DFT results

Sc4BN5 (space group No. 166)
functional: MACE-MPA-0 (machine-learned potential)
lowest optical phonon frequency at Γ (imaginary shown as negative): -514.8 cm⁻¹

Li4AgInSn2 (space group No. 166), -1.5% strain applied along the [11-20] axis
functional: DFT-LDA
calculated VBM–CBM gap: 0.00 eV

ordered W0.5Mo0.5O3 (space group No. 99), at 4.5 GPa
functional: DFT-LDA
lowest optical phonon frequency at Γ (imaginary shown as negative): -772.0 cm⁻¹

SrTi2SnO6 (space group No. 123)
functional: SevenNet-l3i5 (machine-learned potential)
remark: without LO-TO splitting
highest-frequency Γ mode without LO–TO splitting: 684 cm⁻¹

RbCd2AsTe (space group I-4m2)
functional: PET-OMAD-S (machine-learned potential)
lowest optical phonon frequency at Γ (imaginary shown as negative): -25.29 cm⁻¹

W4Ag3 (space group No. 42)
functional: SevenNet-l3i5 (machine-learned potential)
cell volume per atom: 16.8 Å^3/atom

RuLiGa2 (space group No. 225)
functional: MS2
electronic density of states near the Fermi level (within about 0.2 eV): 0.413 states/eV per atom
Fermi-surface average of v_F: 7.081 10⁵ m/s

orthorhombic ZnSiN2 (space group No. 33), -3% strain applied along the [001] axis
functional: DFT (PBEsol)
orientationally averaged effective hole mass (harmonic average): 1.046 m_e
elastic strain energy: 11.72 meV atom⁻¹
σ (uniaxial, tension positive): -11.62 GPa

Ag5Cu2Al5 (space group P3m1), on the lattice of Ag5Cu2In5
functional: DFT-LDA
remark: doubtful: a control may not isolate what it is meant to, or may not be quite as described
electronic density of states near the Fermi level (within about 0.4 eV): 0.363 states/eV per atom

Heusler Co2VSi, in the Co2FeSi lattice
functional: DFT (PBE)
lowest optical phonon frequency at Γ (imaginary shown as negative): 236.8 cm⁻¹

MoCuCo2 (space group No. 123)
functional: DFT (PBE)
formation energy per atom: 0.20 eV/atom

CoFePt2Ni4 (space group No. 47), +1.6% (001) biaxial strain
functional: DFT-LDA
total magnetic moment per atom: 0.94 μ_B/atom

SnO2 (space group No. 182)
functional: DFT (PBEsol)
ρ: 3.479 g/cc
mean nearest-neighbor separation: 1.933 Å
lattice parameter a: 5.678 Å
c: 10.30 Å
average Sn-site bond length (4 nearest neighbors): 1.941 Å
experimental value: SnO2 (tetragonal, P42/mnm): density 7 g/cm³

Ag4CuInSn2 (space group No. 6), -1% (010) biaxial strain
functional: DFT (PBEsol)
electronic density of states near the Fermi level (within about 0.2 eV): 0.315 states/eV per atom
average of the two in-plane principal stresses (tension taken as positive): -0.927 GPa

ordered Hf0.5Zr0.5O2 (space group No. 119), applied [110]–[001] shear of +4.5%
functional: r2SCAN meta-GGA
mean nearest-neighbor separation: 2.065 Å
shortest center-to-vertex distance in the Hf coordination polyhedron: 2.061 Å
maximum distance from Hf to its first-shell neighbors: 2.128 Å

Cu3Au-type PtNi3
functional: LDA (VWN)
total magnetic moment per atom: 0.58 μ_B/atom
experimental value: saturation moment per atom 0.38 μB (Cu3Au type (L1_2), ordered, annealed, ordered; extrapolated to 0 K)